compound  symmetry  experiment  functional  result
rhombohedral La₂SeS  R3̄m  -  r²SCAN+rVV10  calculated electronic band gap 0.00 eV
C16H14N4NiO6S4  P-1  -  r²SCAN+rVV10  average QTAIM atomic volume of Ni 12.3 Å3; average QTAIM atomic volume of C 9.5 Å3; average QTAIM atomic volume of O 16.9 Å3; average QTAIM atomic volume of N 13.3 Å3; average QTAIM atomic volume of H 4.4 Å3; average QTAIM atomic volume of S 27.0 Å3
tetragonal manganese boride MnB  I4₁/amd  MnB (Pnma): saturation moment per atom = 0.96 μB  r²SCAN  magnetic polarization J 1.52 T; spin polarization at the Fermi level -6 %
monoclinic intermetallic Sc₈Ni₂Au  C2/m  -  r²SCAN  number of electrons in occupied 3d states per Sc atom 1.9; E_F-referenced center of mass of the occupied Sc 3d partial DOS -1.30 eV; number of electrons in occupied 3d states per Ni atom 8.9; E_F-referenced center of mass of the occupied Ni 3d partial DOS -2.34 eV; number of electrons in occupied 5d states per Au atom 9.6; E_F-referenced center of mass of the occupied Au 5d partial DOS -5.04 eV